Simulation summary

Calculations on rhombohedral InCo$_{4}$Fe$_{2}$Sb (R$\bar{3}$m, rhombohedral) (applied [11$\bar{2}$0]–[1$\bar{1}$00] shear of +6.75%) with PBE yield an average nearest-neighbor distance ⟨d$_{NN}$⟩ of 2.508 angstrom, a shortest bond length from Fe to its first coordination sphere of 2.473 angstrom and a maximum distance from Fe to its first-shell neighbors of 3.086 angstrom. Calculations on orthorhombic ordered PtGe$_{0.5}$Si$_{0.5}$ (Pmc2$_{1}$, orthorhombic) (+2% (001) biaxial strain, out-of-plane dimension fixed) with PBEsol yield an average nearest-neighbor distance ⟨d$_{NN}$⟩ of 2.449 angstrom, a shortest bond length from Si to its first coordination sphere of 2.402 angstrom and a maximum distance from Si to its first-shell neighbors of 3.010 angstrom.